Simulation summary

Q: What does DFT-HSE06 give for Sn_Hf-Ta_Hf in monoclinic hafnium oxide (charge 0, spin 1/2, about C1 symmetry, nucleus: Sn with 7 O at 2.05 to 2.44 Å, part of the defect and with the most spin) (remark: this charge is never the stable one)?
A: The local spin population from Voronoi analysis is 0.379 electrons, the s contribution to the site's PAW-sphere spin magnetisation is 0.500 electrons, the Np↑ − Np↓ in the atom's PAW sphere is 0.036 electrons, the d-projected spin magnetization within the atom's PAW sphere is -0.001 electrons and the f-orbital spin population in the atom's PAW sphere is 0.003 electrons.